Simulation summary

rVV10 run on C12H10Br2CdN2O4 (P-1) finished: CBM effective mass = 5.21 m₀
DFT-r2SCAN run on Ag3K2LiO8V2 (P-4), (001) in-plane biaxial strain of -2% finished: CBM effective mass = 0.87 m₀
rVV10 run on C14H14N4O4 (P-1), +3% biaxial strain in the (001) plane (remark: doubtful) finished: CBM effective mass = 3.12 m₀
DFT (LDA) run on pyrite-type N2Si, +1.2% uniaxial deformation along [001] (remark: doubtful) finished: CBM effective mass = 0.51 m₀